1. AlB3P2As2 (P3m1): HSE06 incompressibility 125 GPa
2. Al2 As2 Ga1 N1 (Imm2): PBEsol incompressibility 91 GPa
3. ordered CaHgSi0.5Ge0.5 (P-6m2): HSE06 incompressibility 51 GPa
4. Li1 S1 Sc1 Se1 (P3m1): r2SCAN incompressibility 52 GPa
5. Bi1 Ga1 K2 O4 (P2/m): PBEsol incompressibility 90 GPa
6. MnRuPtAl (F-43m): r2SCAN incompressibility 206 GPa
7. NbTaCo (Imma): PBEsol incompressibility 219 GPa
8. Au2 Ge1 Te4 Zn1 (I-42m): PBEsol incompressibility 54 GPa
9. Ga1 Pt1 V1 (P63/mmc): PET-OMat-S (machine-learned potential) (remark: not the ground state) incompressibility 163 GPa
10. Cd1 Pb3 Se1 Te3 (Amm2): GFN1-xTB (tight binding) (remark: doubtful: it relaxed to a cell whose proportions differ from the given one's by over 8%) incompressibility 74 GPa
11. ordered K0.5Na0.5TlI2 (P2/m): MACE-MPA-0 (machine-learned potential) incompressibility 13 GPa
12. LiY2O3H (Immm): PBEsol incompressibility 156 GPa
13. beta-Ga2O3: PBEsol incompressibility 169 GPa; vs experimental value: bulk modulus 202 GPa (β)
14. ordered TiPtSn0.75Si0.25 (Amm2): PET-OMAD-S (machine-learned potential) incompressibility 148 GPa
15. Mo1 V1 (Pm-3m): LDA incompressibility 255 GPa
16. Mo4 Nb1 V1 (Cmmm): SevenNet-l3i5 (machine-learned potential) incompressibility 230 GPa